Calculated properties

With r2SCAN, we obtain for monoclinic Al<sub>3</sub>GdCaO<sub>7</sub> (space group #4) a shortest Al–O distance of 1.73 Å, a shortest Gd–O distance of 2.32 Å and a shortest Ca–O distance of 2.37 Å.